monoclinic Ga$_{2}$O$_{3}$, $\mathrm{C_{O}}$–$\mathrm{Li_{Ga}}$ center, charge +2, at a 6-fold site of Ga, 3-fold site of O and a 4-fold site of O, C1 symmetry / DFT (r2SCAN) (remark: the structure may be metastable in r2SCAN) / mean distance from C to 2 O neighbours (for the defect's C): 1.291 Å / mean distance from Li to 2 O neighbours (for the defect's Li): 1.838 Å / net spin moment: 0 μB